Simulation summary

crystal & case & theory & remark & result \\
\hline
surface step CCCHO* + O* → CCCO* + OH* on the (10-15) face of ruthenium & - & r²SCAN+rVV10//rev-vdW-DF2 & the same calculation in rev-vdW-DF2 missed its lab check & reaction barrier referenced to the separately adsorbed reactants 1.79 eV \\
the reaction RhCl(PF3)2* + Al(CH3)2* → Al(CH3)2Cl* + Rh(PF3)2* on Rh(211) & - & r²SCAN+rVV10//rev-vdW-DF2 & the same calculation in rev-vdW-DF2 missed its lab check; a bond is so stretched that an adsorbate may be little more than its pieces; the barrier may be far too high, as the path may not begin at the reactant's lowest pose; only an estimate, as no saddle converged; the slab's lower magnetic state isn't used & reaction barrier referenced to the separately adsorbed reactants 1.03 eV \\
Langmuir–Hinshelwood step BH3* + Cl* → BH2* + HCl* on the (110) surface of Mo precovered with 8.9 Cl per nm² & slab area 1.12 × 10⁻¹⁴ cm² per cell & rev-vdW-DF2 & this method missed its lab check on clean surfaces' barriers; the layer rearranges into a higher form than its reference, and a lower one may exist & reaction barrier referenced to the separately adsorbed reactants 1.16 eV; activation barrier for the back reaction starting from separately adsorbed products 0.76 eV \\
surface step CH2CHCCH2* + O* → CH2CHCCH* + OH* on the (211) face of iridium & - & r²SCAN+rVV10//rev-vdW-DF2 & the same calculation in rev-vdW-DF2 missed its lab check; a much lower path may exist & reaction barrier referenced to the separately adsorbed reactants 1.74 eV \\